DFT-r2SCAN predicts that Na2Mg2FeH8 in Pbam has a highest polar longitudinal frequency of 1790 cm-1.
r2SCAN and r2SCAN+rVV10 gives Al3AgAs2Te2 in P-4m2, No. 115 a highest polar longitudinal frequency of 381 cm-1.
DFT-r2SCAN predicts that lithium metaplumbate in C2/c, No. 15 has a highest polar longitudinal frequency of 592 cm-1.
r2SCAN and r2SCAN+rVV10 predicts that rhombohedral cesium tribromogermanate in R3m, No. 160 has a highest polar longitudinal frequency of 210 cm-1.
r2SCAN and r2SCAN+rVV10 predicts that ZnIO4H in Cc, No. 9 has a highest polar longitudinal frequency of 3676 cm-1.
r2SCAN and r2SCAN+rVV10 predicts that SnSr3Se4 in Pmm2, No. 25 has a highest polar longitudinal frequency of 200 cm-1.
r2SCAN+U and HSE06 predicts that Ca2AlMoO6 in P21/c has a highest polar longitudinal frequency of 809 cm-1.
DFT-r2SCAN gives PtSiS in Pca21, No. 29 a highest polar longitudinal frequency of 485 cm-1.
DFT-r2SCAN predicts that half-Heusler NiDySb has a highest polar longitudinal frequency of 189 cm-1.
DFT-r2SCAN gives uranyl(VI) iodate in P21/c, No. 14 a highest polar longitudinal frequency of 962 cm-1.
r2SCAN and r2SCAN+rVV10 predicts that LiAsF6·3H2O in P63mc, No. 186 has a highest polar longitudinal frequency of 3809 cm-1.
r2SCAN and HSE06 predicts that RuInBa2O6 in Fm-3m, No. 225 has a highest polar longitudinal frequency of 721 cm-1.
DFT-r2SCAN predicts that BeCd4S5 in I-4, No. 82 has a highest polar longitudinal frequency of 507 cm-1.
r2SCAN and r2SCAN+rVV10 predicts that Ga3AsSe3 in Cm, No. 8 has a highest polar longitudinal frequency of 307 cm-1.
r2SCAN and r2SCAN+rVV10 gives TbTlSe2 in R-3m, No. 166 a highest polar longitudinal frequency of 199 cm-1.
r2SCAN and r2SCAN+rVV10 gives Ga3AsTe2Se in Cm, No. 8 a highest polar longitudinal frequency of 290 cm-1.
r2SCAN+U and HSE06 predicts that MnNaKO2 in Cccm, No. 66 has a highest polar longitudinal frequency of 607 cm-1.
r2SCAN+U and PBEsol+U gives MnSn2SbO8 in Cmmm a highest polar longitudinal frequency of 762 cm-1.
DFT-r2SCAN predicts that Li4Al3Si3O12Cl in P-43n has a highest polar longitudinal frequency of 1051 cm-1.
DFT-r2SCAN predicts that CsRb2SiF7 in P4/mbm has a highest polar longitudinal frequency of 781 cm-1.
DFT-r2SCAN gives K3H3F2S2O8 in C2, No. 5 a highest polar longitudinal frequency of 2913 cm-1.
DFT-r2SCAN predicts that tantalum dioxide fluoride in Cc, No. 9 has a highest polar longitudinal frequency of 1070 cm-1.
DFT-r2SCAN predicts that RhSnSbO6 in P42nm has a highest polar longitudinal frequency of 758 cm-1.
r2SCAN+U+rVV10 and HSE06 gives AuCoF6 in P-1, No. 2 a highest polar longitudinal frequency of 749 cm-1.